Calculated properties

| crystal | case | theory | remark | ¹⁷⁷Hf isotropic hyperfine parameter a_iso [MHz] | axial part (A∥ − A_iso)/2 of the ¹⁷⁷Hf hyperfine tensor [MHz] |
|---|---|---|---|---|---|
| m-HfO2 | complex formed by strontium at the hafnium position and tantalum at the hafnium position (SrHf–TaHf), charge 0, spin 1/2, about C1 symmetry, nucleus: Hf with 7 O at 2.02 to 2.46 Å, 2.03 Å from the atom with the most spin | hybrid DFT (HSE06) | the isotropic part lacks core polarization | -23.9 | -0.90 |